When an O atom (bonded to 2 Ga and 1 Zn; 2.65 Å from the defect) at an O vacancy holding two H (charge 0; as two H on metals; the missing O was bonded to 3 Ga; nearest metals Ga at 1.6 Å, Ga at 2.0 Å, Ga at 2.1 Å, Ga at 3.5 Å and Ga at 3.5 Å) in Ga-Zn-O in the amorphous phase (Ga:Zn at. ratio 5:1) is calculated with DFT (r2SCAN) (remark: such values missed their lab check; a learned potential made the glass), the ¹⁷O quadrupolar coupling constant C_Q is 5.40 MHz and the asymmetry parameter of the nuclear quadrupole interaction is 0.34.

When interstitial Ta (Ta_i) in alpha-silicon nitride [P31c] (each chemical potential set to the energy per atom of the pure element) is calculated with hybrid DFT (HSE06) (remark: a lower state may be missing; a hybrid suits this metal reservoir poorly; not checked against measurements), the E_f(q = -2, E_F = E_VBM) is 16.85 eV and the E_f(q = -3, E_F = E_VBM) is 22.45 eV.

When an O atom (bonded to 3 In; to 3 In and 1 Zn without the defect; 1.38 Å from the defect) at interstitial H (charge -1; as a hydroxyl; nearest metals Zn at 2.4 Å, Ga at 2.5 Å, In at 2.6 Å, In at 2.7 Å and In at 2.8 Å) in a-InGaZnO (In:Ga:Zn = 5:1:3) is calculated with DFT (r2SCAN) (remark: such values missed their lab check; a learned potential made the glass; metals trap two of the electrons, and in HSE06 such forms are almost never as stable as charge +1), the ¹⁷O quadrupolar coupling constant C_Q is -2.40 MHz and the asymmetry parameter of the nuclear quadrupole interaction is 0.39.

When the TS2 structure on the Al–O cleavage pathway of AlF2(H2O)-OAl(OH)2(H2O) (a molecular model of Al2O3) reacting with HF in water (3 further explicit waters, etchant at 1 mol/L, a path on which the metal first binds the new group; at this point: Al-O breaks) is calculated with B3LYP-D4/C-PCM, the aluminum–oxygen separation along the bond to the leaving group is 2.713 Å and the absolute value of the imaginary frequency is 105 cm-1.

We ran r2SCAN+rVV10 on Y-doped wurtzite Al0.75Sc0.25N with Y on 16.7% of cation sites ((0001) film, biaxial strain ε = +2%, one quasi-random cation arrangement in an Al28Sc12Y8N48 cell) and found that its effective coordination number of N is 3.6 and its mean bond length at N sites is 1.989 Å.

When a Ga atom (bonded to 4 O; 3.48 Å from the defect) at an O vacancy holding one H (charge -1; as H on metal; the missing O was bonded to 2 In and 2 Zn; nearest metals Zn at 1.8 Å, In at 2.1 Å, Zn at 2.1 Å, In at 2.4 Å and Ga at 3.3 Å) in a-InGaZnO4 cooled at a rate of 270 × 10¹² K/s is calculated with LAK on r2SCAN geometries (remark: such values missed their lab check; a learned potential made the glass; it may ionize in a larger cell; metals trap two of the electrons, and in HSE06 such forms are almost never as stable as charge +1; the sign means little, as η is near 1), the C_Q (e²qQ/h) of ⁷¹Ga is -11.6 MHz.

We ran ωB97M-V//ωB97X-D3(BJ) on the gas-phase protolysis Ni(CH2CHCH2)Cp + HCOOH → Ni(HCOO)Cp + CH3CHCH2 and found that its Eckart tunneling correction factor at 100 °C for the highest transition state on the triplet path is 2.7, its Eckart tunneling correction factor at 200 °C for the highest transition state on the triplet path is 1.9, its Eckart tunneling correction factor at 300 °C for the highest transition state on the triplet path is 1.5 and its Eckart tunneling correction factor at 400 °C for the highest transition state on the triplet path is 1.4.

We ran ωB97M-V//ωB97X-D3(BJ) on dissociative electron attachment to gas-phase C2H3F yielding F⁻ and C2H3 (parent molecule: fluoroethylene) (remark: not checked against measurements) and found that its thermochemical onset at 0 K is 2.02 eV.

We ran rev-vdW-DF2 on Ta(NH)Cl2* → TaNCl2* + H* on the N-terminated ε-TaN(10-11) surface (remark: the barrier may be far too high, as the path may not begin at the reactant's lowest pose) and found that its transition-state N–H bond length for the bond being broken is 1.37 Å, its magnitude of the imaginary frequency at the transition state in the rigid-slab approximation is 1403 cm-1, its Bader charge on the adsorbate in the transition state (net) is -0.56 e and its E_ZPE(TS) − E_ZPE(IS) is -0.17 eV.

When a Ga atom (neighbours O at 1.84, 1.85, 1.88 and 1.89 Å; nearest metal Ga at 3.14 Å; 4.55 Å from the defect) at an O vacancy (charge +1; the missing O was bonded to 1 In and 1 Ga; nearest metals Ga at 1.9 Å, In at 1.9 Å, Ga at 2.7 Å, Zn at 3.0 Å and Ga at 3.6 Å) in amorphous In-Ga-Zn oxide (In:Ga:Zn = 1:4:1) is calculated with HSE06 on r2SCAN geometries (remark: not checked against measurements; a learned potential made the glass; this method's Ga and In couplings were 30 to 70% too small in two measured radicals; the isotropic part lacks core polarization; this form is never the stable one in HSE06), the Ga-69 isotropic HFCC is 38.9 MHz, the ⁶⁹Ga hyperfine tensor principal component with the smallest absolute value is 36.9 MHz, the gallium-69 principal hyperfine parameter A of intermediate magnitude is 37.1 MHz and the ⁶⁹Ga HFC tensor principal value of greatest magnitude is 42.7 MHz.

When rs-AlN with 8.33 cation% Nd (σ = 0, single SQS configuration, Al44Nd4N48) is calculated with DFT-PBEsol (remark: the same calculation in r2SCAN+rVV10 missed its lab check), the ΔE vs. wurtzite (B4) is 323.9 meV per formula unit.

We ran transition-state theory with Eckart tunneling on r2SCAN-D4//ωB97X-D3(BJ) on the gas-phase reaction CH3CH2SH + SiH(OSiH3)3 → H2 + Si(OSiH3)3(SCH2CH3) (second reactant: a molecular model of a hydride; surface modeled: silica) (remark: not checked against measurements) and found that its log10 rate constant (cm3 molecule-1 s-1, 100 °C, high-P limit) is -38.9, its log10 rate constant (cm3 molecule-1 s-1, 200 °C, high-P limit) is -34.2, its log10 rate constant (cm3 molecule-1 s-1, 300 °C, high-P limit) is -31.0 and its log10 rate constant (cm3 molecule-1 s-1, 400 °C, high-P limit) is -28.7.